Calculated properties

We ran LDA on a neutral Hᵢ center in TiNbAl₆ in #12 (24-site supercell) and found that its N(E) within ~0.4 eV of EF is 0.265 states/eV per atom.
We ran PBEsol on monoclinic NiTi (-1.5% biaxial strain in the (010) plane) and found that its N(E) within ~0.4 eV of EF is 0.958 states/eV per atom.
When Sn2GeC in P-4m2 is calculated with PBE, the N(E) within ~0.4 eV of EF is 0.217 states/eV per atom and the mixing enthalpy with respect to F4̄3m SnC and F4̄3m SnGe is 240.5 meV per atom.
We ran revPBE on cubic perovskite KBiO3 in Pm-3m (remark: doubtful) and found that its N(E) within ~0.4 eV of EF is 0.333 states/eV per atom.
When a 2D sheet of NbWS₂Te₂ is calculated with PBE (remark: doubtful), the N(E) within ~0.4 eV of EF is 0.491 states/eV per atom.
We ran RPBE on a Mn_Hf center in HfMoC in #156 (1 in every 9 substituted) and found that its N(E) within ~0.4 eV of EF is 0.556 states/eV per atom, its spin polarisation of the electronic states near the Fermi level is 1.52 %, its total spin moment per cell is 1.632 Bohr magnetons and its maximum spin magnetic moment on a single atom is 2.324 Bohr magnetons.
When a neutral Vac_Mo center (site 2 of 3) in ZrMoN₂ in #174 (36-site supercell) is calculated with r2SCAN, the N(E) within ~0.4 eV of EF is 0.324 states/eV per atom.
We ran PBEsol on a neutral Vac_N center (next to 5 Nb and 1 Ta) in ordered Ta₀.₂₅Nb₀.₇₅N in #25 (32-site supercell) and found that its N(E) within ~0.4 eV of EF is 0.293 states/eV per atom.
We ran r2SCAN on a neutral Ta vacancy in TaRu3 in Pm-3m (32-atom cell) and found that its N(E) within ~0.4 eV of EF is 1.096 states/eV per atom.
When an Ag_Mg center in MgIrAl₂ in #225 (1 in every 8 substituted) is calculated with PBE, the N(E) within ~0.4 eV of EF is 0.271 states/eV per atom.
When a neutral Nb-on-Ta antisite in TaNbS4 in P-6m2 (24-atom cell) is calculated with r²SCAN+SOC (remark: doubtful: the cells may differ in a second way, such as a distortion that only some of them made, so their differences needn't come from the stated change), the N(E) within ~0.4 eV of EF is 0.598 states/eV per atom.
When ordered Al₁.₅In₄.₅S₇ in #6 is calculated with PBEsol, the N(E) within ~0.4 eV of EF is 0.167 states/eV per atom.
When a Mn_Fe center (4-fold site) in Fe₅B₂Si in #140 (10% Mn doping) is calculated with PBEsol, the N(E) within ~0.4 eV of EF is 0.939 states/eV per atom, the spin polarisation of the electronic states near the Fermi level is -27.53 %, the total spin moment per cell is 13.83 Bohr magnetons and the maximum spin magnetic moment on a single atom is 1.745 Bohr magnetons.
When the (101̄0) face of hcp Al in #194 (t_film = 14.8 Å) is calculated with PBE, the N(E) within ~0.4 eV of EF is 0.448 states/eV per atom.
We ran PBE on AgPb in #221 and found that its N(E) within ~0.4 eV of EF is 0.387 states/eV per atom.
When a S_Sb center (next to 6 Au and 3 Ca) in Ca₃Au₃PSb₂ in #174 (25% S doping) is calculated with PBEsol, the N(E) within ~0.4 eV of EF is 0.186 states/eV per atom.
When ZrNb3C4 in R-3m is calculated with rVV10, the N(E) within ~0.4 eV of EF is 0.341 states/eV per atom.
We ran LDA on face-centered cubic Ti and found that its N(E) within ~0.4 eV of EF is 1.625 states/eV per atom.
When a Sn_Ni center in vaesite (NiS₂) (25% Sn doping) is calculated with r2SCAN, the N(E) within ~0.4 eV of EF is 0.711 states/eV per atom.
We ran SCAN on a Ta_Nb center in NbWS₂Se₂ in #187 (1 in every 4 substituted) and found that its N(E) within ~0.4 eV of EF is 0.361 states/eV per atom.
We ran PBEsol on an Ag_Au center (site 2 of 2) in Au₃Cu₃Sn₂ in #38 (16.7% Ag doping) and found that its N(E) within ~0.4 eV of EF is 0.280 states/eV per atom.
We ran PBEsol on a Na_Ca center in CaHgGeSb₂ in #187 (1 in every 6 substituted) and found that its N(E) within ~0.4 eV of EF is 0.493 states/eV per atom.
When a neutral Vac_Ta center in TiTaCN in #160 (28-site supercell) is calculated with r²SCAN+SOC, the N(E) within ~0.4 eV of EF is 0.261 states/eV per atom.
We ran PBE+D3(BJ) on Sc substituting for Mo in TiMoSe4 in P-6m2 (1 in 4) and found that its N(E) within ~0.4 eV of EF is 0.563 states/eV per atom.